DFT results

Within LDA (VWN), ZrIrNiSn (space group No. 160) (-2.4% [11-20] uniaxial strain) is found to have a density of electronic states g(E) within roughly 0.2 eV on either side of the Fermi level of 0.680 states/eV per atom and a mean Fermi velocity ⟨v$_F$⟩ of 3.466 10⁵ m/s.